hexagonal AlPd3 (P63/mmc)
functional: OFR2
E_f: -0.59 eV atom⁻¹

trigonal AlCu9NiRu (P3m1)
functional: PET-OMat-S (machine-learned potential)
E_f: 0.06 eV atom⁻¹